Computed values

compound & symmetry & case & functional & result \\
\hline
C1 La1 Sn1 Ti2 & P4/mmm & - & PBEsol & D(E) averaged from about 0.2 eV below to about 0.2 eV above E$_F$ 0.990 states/eV per atom; spin polarisation of the electronic states near the Fermi level 1.27 %; Hill shear modulus 49.02 GPa; Hill Young's modulus E$_H$ 127.5 GPa; elastic constant C$_{11}$ 206.0 GPa; elastic constant C$_{12}$ 112.2 GPa \\
Ge2 Nb1 O6 Sc1 & Amm2 & - & CAM-B3LYP & calculated energy gap 7.12 eV \\
Ba1 O6 Pb2 Ru1 & R$\bar{3}$ & - & PBEsol & bulk modulus B 77 GPa \\
ZrTe & P-6m2 & -0.75% uniaxial strain along [11-20] & HSE06 & lowest optical phonon frequency at Γ (imaginary shown as negative) 208.5 cm^-1 \\